Br loss from POBr₃⁺ to give POBr₂⁺ in the gas phase by ωB97M-V//ωB97X-D3(BJ) (remark: not checked against measurements) -> reaction energy for dissociation at 0 K 0.80 eV
complexation reaction [IrCl₅(H₂O)]²⁻ + Cl⁻ = [IrCl₆]³⁻ + H₂O in water by r2SCAN-D4/SMD//B3LYP-D4 with no outer waters (remark: the same calculation in ωB97M-V/SMD missed its lab check; the method's mean absolute error on like measurements is 8.8 log units) -> log stability constant (log₁₀ K) at 25 °C -0.8
θ-CuAl₂ asymmetric 31° (5̄ 3̄ 4)/(3̄ 2 1) GB with interstitial C, site ranked 86 of 95 by stability with a machine-learned interatomic potential (1 = most stable), 0.91 solute atoms/nm² by LAK + Landauer transport (remark: the same calculation in r2SCAN missed its lab check on pure metals' clean boundaries) -> ΔRA relative to the clean boundary 0.086 fΩ m², resistance-area product 1.12 fΩ m², mean electron reflection probability for incidence from the (5̄ 3̄ 4) grain 51.7 %, mean electron reflection probability for incidence from the (3̄ 2 1) grain 50.2 %, Landauer conductance per unit area 0.4553 ×10¹⁵ S/m²
pristine Ru(0001) after an uptake of 4.0 H atoms nm⁻², recoil ejection of H from the surface, outermost H atom with 3 H-Ru bonds to the surface, 3.101 eV recoil along the outward surface normal, 0.76 nm² cell, 0 K, single trajectory by r2SCAN molecular dynamics -> E_kin,⊥ of the H atom at 2.28 fs 2.55 eV, E_kin,⊥ of the H atom at 4.98 fs 1.49 eV, E_kin,⊥ of the H atom at 8.82 fs 0.61 eV, E_kin,⊥ of the H atom at 13.66 fs 0.30 eV
*CH₃NCH₂ → *CH₃NCH + *H on Al₃Ta(110) (Al-terminated) by harmonic transition-state theory on optB88-vdW//rev-vdW-DF2 (remark: the same calculation in rev-vdW-DF2 missed its lab check on barriers) -> log10 of the forward rate constant in s⁻¹ at 200 °C 3.6, log10 of the forward rate constant in s⁻¹ at 300 °C 5.3, log10 of the forward rate constant in s⁻¹ at 400 °C 6.6, log10 of the reaction probability per incident gas molecule at 300 °C 0.0
a-InGaZnO₄ (cooling rate 3 K/ps), O atom (bonded to 1 In, 1 Ga and 2 Zn; 2.88 Å from the defect) at an O vacancy (charge +2; the missing O was bonded to 1 In, 2 Ga and 1 Zn; nearest metals In at 2.2 Å, Zn at 2.4 Å, Ga at 2.5 Å, Ga at 2.8 Å and In at 3.1 Å) by r2SCAN (remark: such values missed their lab check; a learned potential made the glass) -> ¹⁷O quadrupole coupling C_Q (eQV_zz/h) -1.68 MHz, asymmetry parameter η of the electric field gradient tensor 0.72
tetragonal (P42/nmc) ZrO2 with Ce on 12.5% of the cation sites, with the dopants clustered on neighbouring sites, stress-free, Zr28Ce4O64 cell by r2SCAN+rVV10 -> Bader charge of Ce (average) 2.41 e, Bader charge of Zr (average) 2.70 e, Bader charge of O (average) -1.33 e
ferroelectric Pca2_1 Hf₀.₅Zr₀.₅O₂(111) film sandwiched between Ru(0001) electrodes under short-circuit conditions, 6 cation planes thick, ordered alloy, hcp Ru strained to fit the film, abrupt single-domain model, polarization counted from cubic fluorite, with 1/2 O removed and 1/2 N added for each outermost cation at its top interface, polarized away from the top interface, planes counted from the interface that the polarization points away from by r2SCAN+rVV10 (remark: not checked against measurements) -> layer-resolved density of states at E_F for cation layer 1 0.082 per eV per cation, layer-resolved density of states at E_F for cation layer 2 0.0043 per eV per cation, layer-resolved density of states at E_F for cation layer 3 0.00024 per eV per cation, layer-resolved density of states at E_F for cation layer 4 0.00035 per eV per cation, layer-resolved density of states at E_F for cation layer 5 0.0060 per eV per cation, layer-resolved density of states at E_F for cation layer 6 0.12 per eV per cation